compound, space group, functional, volume [Å³/atom]
tetragonal PtAl4Ga, "P4/mmm, tetragonal", DFT-PBEsol, 17.6
VCr, C2/c, HSEsol, 11.7